Simulation summary

Calculations on Mg4In4Ga in I4/mmm with DFT (r2SCAN) yield a bulk modulus of 47 GPa.
With DFT (r2SCAN), we obtain for Li₂PuSbS₄ in P2/m an electron density of states mass of 20 m_e, an effective density of conduction states at 300 K of 2.2e+21 per cm³, a distance to the next conduction band of its spin of 0.10 eV, a hole mass of 1.2 m_e, a hole density of states mass of 1.1 m_e and an effective density of valence states at 300 K of 2.9e+19 per cm³.
Calculations on ordered Rb₁.₅K₀.₅CO₃ in P3̄m1 with DFT (r2SCAN) yield an electrons per atom (filled shells, Rb 4p) of 6.0, a band centre from the valence band top (filled shells, Rb 4p) of -9.86 eV, an electrons per atom (filled shells, K 3p) of 6.0, a band centre from the valence band top (filled shells, K 3p) of -12.37 eV, an electrons per atom (filled shells, C 2p) of 1.4 and a band centre from the valence band top (filled shells, C 2p) of -5.70 eV.
With DFT (r2SCAN), we obtain for Ba2Zn3GaGe4 in P-4m2 a mean Bader charge (Ba) of 1.25 e, a mean Bader charge (Zn) of 0.09 e, a mean Bader charge (Ga) of 0.11 e and a mean Bader charge (Ge) of -0.71 e.
With DFT (r2SCAN), we obtain for scandium zirconium nitride (Sc₆Zr₂N) in C2/c a log moment slope with log volume of 0.36 and a hydrostatic bulk modulus of 75.2 GPa.
Calculations on the 119Sn Mössbauer spectrum of In-Ga-Sn compound InGa₂Sn₂ in P4/mbm with DFT (r2SCAN) yield an isomer shift against CaSnO3 or SnO2 (Sn) of 2.68 mm/s, a quadrupole splitting (Sn) of 0.41 mm/s, a field gradient Vzz (Sn) of -4.54 ×10²¹ V/m² and a field gradient's asymmetry (Sn) of 0.79.
With DFT (r2SCAN), we obtain for Ca2Mo2Si2C in C2/m an absorption of a small sphere in water (400 to 700 nm) of 14 μm²/μm³ and an absorption of a small sphere in water (700 to 1350 nm) of 5.4 μm²/μm³.
Calculations on MgPtSbO₆ in P3̄1c with DFT (r2SCAN) yield a mean Bader basin volume (Mg) of 5.0 Å³, a mean Bader basin volume (Pt) of 11.8 Å³, a mean Bader basin volume (Sb) of 9.1 Å³ and a mean Bader basin volume (O) of 12.7 Å³.
Calculations on C11H10N2O6 in P-1 with r²SCAN+rVV10 yield an energy above hull of 377 meV/atom, a cohesive energy of 4.94 eV/atom and a density of 1.68 g/cm³.
Calculations on rubidium chromium neptunium sulfide (Rb₄CrNp₃S₈) in R3̄m with r²SCAN+rVV10 yield a field gradient Vzz (Cr) of -0.52 ×10²¹ V/m², a field gradient's asymmetry (Cr) of 0.00, a quadrupole coupling size (Cr) of 1.89 MHz and a highest NQR line (Cr) of 0.945 MHz.
With DFT (r2SCAN), we obtain for the Ta-V-Ru-Al compound TaVRuAl in F4̄3m an interband ε2 (3 eV) of 29 and an interband ε2 (5 eV) of 12.
Calculations on barium nickel germanide (BaNiGe) in P2₁3 with DFT (r2SCAN) yield a colour CIELAB (L*) of 79, a colour CIELAB (a*) of -2, a colour CIELAB (b*) of 10 and a colour CIELAB (C*) of 10.
With DFT (r2SCAN), we obtain for ordered Ta₀.₅Nb₀.₅Mo in P4/mmm a unscreened plasma energy of free electrons of 7.96 eV, a lowest plasmon of 11.23 eV, a plasmonic quality −ε1/ε2 at 633 nm of 0.20, a sunlight absorbed by an opaque piece of 33 %, a daylight through a 10 nm film of 23 % and a width of hyperbolic range of 0.00 eV.
Calculations on BaBO₂(OH) in P2₁/c with DFT (r2SCAN) yield an electron density of states mass of 0.53 m_e, an effective density of conduction states at 300 K of 9.7e+18 per cm³, a distance to the next conduction band of 0.83 eV, a hole mass of 3.4 m_e, a hole density of states mass of 4.4 m_e and an effective density of valence states at 300 K of 2.3e+20 per cm³.
Calculations on ordered Hf₀.₅Zr₀.₅Sb₀.₅P₀.₅ in P6₃mc with DFT (r2SCAN) yield a mean Bader basin volume (Hf) of 14.4 Å³, a mean Bader basin volume (Zr) of 14.7 Å³, a mean Bader basin volume (Sb) of 31.0 Å³ and a mean Bader basin volume (P) of 23.6 Å³.
With DFT (r2SCAN), we obtain for KVP₂S₇ in C2 a gap slope with pressure of -30.1 meV/GPa, a computed gap slope with log volume of 0.52 eV, a computed least direct gap slope with log volume of 0.55 eV, a log moment slope with log volume of 0.13 and a hydrostatic bulk modulus of 17.3 GPa.